Calculated properties

* bilayer GaS, parallel, AbbA/AbbA stacking, under a vertical pressure of 1 GPa, sites lettered from the bottom, anions in capitals: rev-vdW-DF2 (remark: not checked against measurements) relative enthalpy (energy) w.r.t. the AbbA BccB stacking configuration 104.78 meV per unit cell, interlayer gap Δz between the interfacial atomic planes 3.552 angstrom